Computed values

Crystal	Space group	Case	Theory	Remark	Phonon frequency (below which 50% of the heat is carried) [THz]	Phonon mean free path (below which 50% of the heat is carried) [nm]
3C-SiC	F-43m	interstitial Ni, neutral, 1e20 defects/cm³, 300 K, relaxation-time approximation	HSE06 (partly with r2SCAN force constants) + T-matrix and Boltzmann transport	the same calculation in r2SCAN missed its lab check; may not be converged in the phonon mesh	2.9	730